Computed values

- (2×1) Si(100) with H on every dimer atom, one each, etch step (*Si)2(*SiH)SiF + H2O2(g) → (*Si)2SiF(OH) + *SiH(OH) (H2O2 breaking the Si-Si dimer bond), surface unit cell of 1.18 nm²: r2SCAN+rVV10 (remark: other bonds change too) ZPVE correction to ΔE_rxn (product relative to separated reactants) 0.07 eV